First-principles data

Ta3Tl in #123 / GAM / wavenumber of the lowest-lying optical phonon at the Brillouin zone centre (negative if imaginary) 114.7 cm^-1
Cd4Zn4S7Se in #156 / PET-OMat-S+D3(BJ) (machine-learned potential) / wavenumber of the lowest-lying optical phonon at the Brillouin zone centre (negative if imaginary) 17.39 cm^-1
NaMoO2 in #166 / DFT-PBEsol (remark: without LO-TO splitting) / highest phonon wavenumber at q = 0 (without LO–TO splitting) 632 cm^-1
HfTi3Si2C6 in #156, ε_biax = +0.75% in the (0001) plane / DFT-r2SCAN / volume 12.7 A^3/atom